Calculated properties

We ran r²SCAN on La substituting for Th in ThIr2 in Fd-3m (1 in 8) and found that its average DOS within approximately ±0.4 eV of the Fermi level is 0.778 states/eV per atom.
We ran GFN1-xTB (tight binding) on Si5PC2 in #1 (middle pair) and found that its average DOS within approximately ±0.4 eV of the Fermi level is 0.117 states/eV per atom and its pair binding energy (negative = bound) is -0.239 eV.
When the point defect V_Se⁰ (site 1 of 2) in Pt3S2Se4 in #12 (27-atom cell) is calculated with LDA (remark: doubtful), the average DOS within approximately ±0.4 eV of the Fermi level is 0.279 states/eV per atom.
When the point defect Cu_Ni⁰ (site 1 of 3) in Ni3Cu3Al2 in #115 (32-atom cell) is calculated with r²SCAN, the average DOS within approximately ±0.4 eV of the Fermi level is 0.370 states/eV per atom.
We ran GGA-PBE on TaSe2 in #194 (remark: doubtful) and found that its average DOS within approximately ±0.4 eV of the Fermi level is 0.643 states/eV per atom.
When the point defect Cl_S (next to 3 Cu and 1 Ga) in CuGaS2 in #8 (under -1% of biaxial strain in the (10-10) plane, 1 in 16) is calculated with LDA, the average DOS within approximately ±0.4 eV of the Fermi level is 0.159 states/eV per atom.
We ran PBEsol+D3(BJ) on Cu3Sn in #194 and found that its average DOS within approximately ±0.4 eV of the Fermi level is 0.267 states/eV per atom.
When Mg substituting for Cd in Ti2CdPb in Pmmm (1 in 8) is calculated with WC, the average DOS within approximately ±0.4 eV of the Fermi level is 0.942 states/eV per atom.
We ran PBE+D3(BJ) on the point defect P_S (site 3 of 4) in VW2NbS8 in #25 (1 in 16) and found that its average DOS within approximately ±0.4 eV of the Fermi level is 0.417 states/eV per atom, its spin polarisation of the electronic states near the Fermi level is -13.47 %, its net spin magnetic moment per cell is 2.641 μ_B and its largest atomic spin magnetic moment is 0.713 μ_B.
When Na in #229 is calculated with r²SCAN, the average DOS within approximately ±0.4 eV of the Fermi level is 0.450 states/eV per atom.
When NiTeSe in #156 is calculated with rSCAN, the average DOS within approximately ±0.4 eV of the Fermi level is 0.452 states/eV per atom.
We ran GGA-PBEsol on the point defect V_Y⁰ in YScFe4 in #216 (24-atom cell) and found that its average DOS within approximately ±0.4 eV of the Fermi level is 1.044 states/eV per atom, its spin polarisation of the electronic states near the Fermi level is -18.65 %, its net spin magnetic moment per cell is 22.43 μ_B and its largest atomic spin magnetic moment is 1.795 μ_B.
We ran r²SCAN on the point defect Sr_Th (8-fold site) in Th5Bi3 in #193 (1 in 20) and found that its average DOS within approximately ±0.4 eV of the Fermi level is 1.086 states/eV per atom.
We ran GGA-PBEsol on rock-salt InN in Fm-3m and found that its average DOS within approximately ±0.4 eV of the Fermi level is 0.174 states/eV per atom and its Γ-point frequency of the computational cell's topmost phonon branch is 479.0 cm⁻¹.
We ran r²SCAN on the point defect Mo_W⁰ in ordered W0.25Mo0.75 in #123 (32-atom cell) and found that its average DOS within approximately ±0.4 eV of the Fermi level is 0.551 states/eV per atom.
We ran r²SCAN on the point defect Sb_Si (next to 4 Co and 6 Ni) in CoNi3Si2 in #26 (1 in 8) and found that its average DOS within approximately ±0.4 eV of the Fermi level is 0.480 states/eV per atom.